Computed values

Crystal & System & Functional & Remark & Result \\
\hline
vacant Si site near the interface between a SiO2 overlayer and Si0.75Ge0.25(001) constrained to the in-plane lattice of Si & 7.8 angstroms inside the Si0.75Ge0.25 from interface 1, at a site with 1 Ge and 3 Si bonds & HSE06 hybrid DFT & one site in one model & total spin moment in charge state +1 1 μB; closest Si···Ge approach across the vacancy at charge state +1 2.79 Å; maximum Hirshfeld spin moment on a single atom (Si), charge state +1 0.25 μB \\
near-interface V_O–F defect in the o-Hf0.5Zr0.5O2(100)/a-SiO2 stack & depth in a-SiO2 = 5.7 Å, relative to interface 1 & HSE06 hybrid DFT & one site in one model & total spin moment in charge state -1 0.00 μB; d(F–Si), shortest bond of the F atom, q = -1 1.676 Å; intrinsic atomic orbital (IAO) partial charge of F in charge state -1 -0.60 e \\
a W vacancy near the interface of amorphous HfO2 on monolayer WS2 & 3.1 Å into the monolayer WS2 from interface 2, at a site bonded to 6 S & HSE06+D3(BJ) & one site in one model & total spin moment in charge state +2 0.00 μB; closest S–S distance across the vacancy at charge +2 2.91 Å \\
missing nitrogen atom with 2 added hydrogen atoms near the interface of Si3N4 with the polar faces of GaN & interface 1 between GaN (Ga face, (0001)) and amorphous Si3N4, 5.1 Å into the Si3N4 & HSE06 hybrid DFT & one site in one model; the passivant doesn't stay bonded at the defect & total spin moment in charge state +2 1 μB; maximum Hirshfeld spin moment on a single atom (Si), charge state +2 0.53 μB \\
O vacancy whose neighbors include 2 N in place of 2 O, near the interface of a-La2O3 on a-SiO2 & depth in a-La2O3 = 0.5 Å, relative to interface 1 & HSE06 hybrid DFT & one site in one model & total spin moment in charge state +1 1 μB; maximum Hirshfeld spin moment on a single atom (O), charge state +1 0.47 μB \\
Ga vacancy near the interface between HfO2 and GaN(0001) & GaN (0001) Ga-face against HfO2, interface 1, 3.5 Å into GaN, site bonded to 4 N & HSE06 hybrid DFT & one site in one model; the defect moves or rebonds away from this site & total spin moment in charge state +2 1 μB; closest N–N distance across the vacancy at charge +2 1.44 Å; maximum Hirshfeld spin moment on a single atom (N), charge state +2 0.59 μB \\
complex of an O vacancy and 2 substitutional La (replacing 2 neighboring Hf) close to the amorphous HfO2/amorphous SiO2 interface & depth in a-HfO2 = 2.7 Å, relative to interface 1 & HSE06 hybrid DFT & one site in one model & total spin moment in charge state 0 0.00 μB \\
V_N–H complex near the SiO2/polar GaN interface & SiO2/GaN interface 1, gallium-polar (0001) orientation of the GaN, 3.9 Å into the GaN & HSE06 hybrid DFT & one site in one model; the passivant doesn't stay bonded at the defect & total spin moment in charge state +2 0.00 μB; intrinsic atomic orbital (IAO) partial charge of H in charge state +2 -0.17 e \\